| crystal | symmetry | case | functional | result |
|---|---|---|---|---|
| WMoO6 | R-3m | 2 + 2 superlattice | PBE | formation energy -2.01 eV/atom |
| WS2 (tungsten disulfide) | - | 2D sheet, two layers, parallel, S over W | PBE+D3(BJ) | lattice constant a 3.158 Å; mean distance to the nearest neighbour 2.409 Å; height between the outermost atoms 9.219 Å; spacing of the two layers' centres 6.068 Å |